First-principles data

ordered PtSe1.2Te0.8 [P-3m1], Nb_Pt (next to 3 Se and 3 Te), 1 in 20 | LDA | DOS within ~0.4 eV of EF 0.394 states/eV per atom